DFT results

SevenNet-0 (machine-learned potential) run on InAl3P4 (P-4m2), neutral P interstitial, 64-atom cell, from the pure elements finished: E_f = 2.20 eV
r2SCAN run on Hf₂ZrMo₃N₆ (P6̄2m, #189), (101̄0) face, d_slab = 13.2 Å finished: density of electronic states g(E) within roughly 0.2 eV on either side of the Fermi level = 0.376 states/eV per atom
PBE0 run on Cs₃NaAu₂As₂ (Pm, #6) finished: calculated bandgap energy = 1.90 eV
PBEsol run on GaAlAsSb (Pmc2₁, #26) finished: lowest Γ-point phonon frequency excluding acoustic modes (imaginary reported as negative) = 45.81 1/cm